First-principles data

When the N–N complex (N_O–N_O) in monoclinic hafnium dioxide (charge +3, spin 1/2, on the O site with 3 Hf at a mean 2.08 Å and the O site with 3 Hf at a mean 2.08 Å, about C1 symmetry, nucleus: O with 4 Hf at 2.11 to 2.29 Å, 2.81 Å from the atom with the most spin) is calculated with DD-PBE0 on HSE06 geometries, the isotropic part of the ¹⁷O hyperfine tensor is -3.32 MHz, the uniaxial hyperfine constant b of the oxygen-17 nucleus (A∥ = a + 2b) is -2.49 MHz, the eQV_zz/h at the ¹⁷O nucleus is 0.95 MHz and the spin-up minus spin-down electron count in the atom's Voronoi cell is 0.017 electrons. We ran r2SCAN+rVV10 on aniline adsorbed on clean (111) surface of rhodium (0.99 nm² surface unit cell) (remark: r2SCAN+rVV10's magnetism here may be an artefact) and found that its adsorption energy for molecular (undissociated) adsorption, negative if favourable is -3.25 eV. We ran transition-state theory on r2SCAN+rVV10 on the reaction C6H4N3* + H* → benzotriazole at a full inhibitor layer of benzotriazole (bound by benzotriazole + OH* → C6H4N3* + H2O; 2.1 per nm²) on amorphous SiO2 with 4.1 OH/nm² (1.45 nm² surface unit cell) (remark: this method missed its lab check on layers' densities and losses; one patch of a glass that a learned potential made; the saddle covers only part of the step; the slab has a lower form) and found that its Arrhenius activation energy for the forward reaction (250 °C) is 1.72 eV, its log10 of the forward Arrhenius prefactor in s⁻¹ at 250 °C is 12.8 and its log10 of the forward rate coefficient in s⁻¹ at 250 °C is -3.8. When acetylacetone (enol) adsorbed on hydroxylated bixbyite In2O3(111), with 3.4 bridging OH per nm² (coverage 0.56 per nm², intact) is calculated with r2SCAN+rVV10 (remark: at best metastable, as a reacted form is lower in r2SCAN+rVV10; a bond of the surface opens), the Bader net charge on the adsorbed molecule or its fragments is -0.11 e and the change in vacuum level on adsorption is -0.19 eV. When the gas-phase reaction Sr(acnac)2 → Sr(acnac) + acnac (acnac: 4-methylamino-3-penten-2-onato) is calculated with PBE0-D3(BJ), the Sr-N bond distance to the departing ligand in the reactant complex is 2.500 Å, the Sr-O bond distance to the departing ligand in the reactant complex is 2.347 Å, the summed Wiberg-Mayer bond order to the departing ligand is 0.31, the QTAIM charge of the leaving ligand in the reactant is -0.83 e and the vertical bond dissociation energy, electronic energy only is 484 kJ/mol. When the gas-phase dissociation HfCp(NH2)2⁺ → Hf(NH2)2⁺ + Cp is calculated with ωB97M-V//ωB97X-D3(BJ) (remark: not checked against measurements), the ΔE of dissociation at 0 K is 5.12 eV. We ran LAK on Si on Al's site in a stack of amorphous Al2O3 between TaN(001) electrodes with 4.8 more O per nm² (2.9 Å from the electrode's outer plane at interface 1, at a site bonded to 4 O, 8.0×10¹³ per cm²) (remark: one site in one model; includes a wider rearrangement of the stack; not checked against measurements) and found that its formation energy at the electrode's Fermi level (against Si and fcc Al) is 1.65 eV. When TaN (P-6m2) (WC-type structure, in uniaxial strain normal to (11-20), lateral lattice held) is calculated with r2SCAN, the energy relative to the unstrained structure at 1.2% tensile strain is 3.2 meV per atom, the energy relative to the unstrained structure at 3% tensile strain is 19.1 meV per atom, the energy relative to the unstrained structure at 6% tensile strain is 72.1 meV per atom, the energy relative to the unstrained structure at 9% tensile strain is 152.6 meV per atom, the energy relative to the unstrained structure at 12% tensile strain is 254.5 meV per atom and the energy relative to the unstrained structure at 15% tensile strain is 372.8 meV per atom. When an O atom (bonded to 1 In and 3 Ga; 2.56 Å from the defect) at interstitial H (charge -1; as H on metal; nearest metals In at 1.8 Å, In at 1.8 Å, Ga at 2.7 Å, Ga at 3.1 Å and In at 3.2 Å) in InGaZnO4 with an amorphous structure is calculated with HSE06 on r2SCAN geometries (remark: such values missed their lab check; a learned potential made the glass; usually not the lowest form at this charge), the C_Q(¹⁷O) is 1.97 MHz. We ran r2SCAN on an In atom (bonded to 5 O; 3.76 Å from the defect) at an O vacancy (charge +2; the missing O was bonded to 3 In and 1 Zn; nearest metals In at 2.3 Å, In at 2.7 Å, Zn at 2.7 Å, In at 2.8 Å and In at 3.4 Å) in amorphous oxide with a metal composition of In:Ga:Zn = 5:1:3 (remark: not checked against measurements; a learned potential made the glass; includes a lasting rearrangement of the glass; without the cell's charged background, about 0.2 eV higher per unit of positive charge; with the core hole its sign may differ) and found that its initial-state ΔBE(In 1s) vs. the In mean in the defect-free film is 0.19 eV and its initial-state chemical shift of the In 1s XPS binding energy from the same atom's defect-free value is -0.22 eV. When the gas-phase dissociative ionization e⁻ + TiCl4(NCMe) → TiCl4⁺ + MeCN + 2 e⁻ (NCMe: acetonitrile) is calculated with PBE0-D3(BJ)//ωB97X-D3(BJ) (remark: not checked against measurements), the Eth (thermochemical, 0 K) is 11.55 eV. We ran PBEsol on aluminum cluster (n = 2) on a monolayer WSe2 support (best structure from the search, no reaction with the substrate) (remark: the same calculation in r2SCAN+rVV10 missed its lab check) and found that its island binding energy per atom with respect to well-separated adatoms (> 0 if bound) is 0.29 eV, its adatom detachment energy (one atom, final state an isolated adatom) is 0.58 eV, its energy per atom relative to the bulk metal is 2.28 eV and its average energy per atom needed to remove all atoms of the cluster from the surface to vacuum as free atoms is 1.53 eV.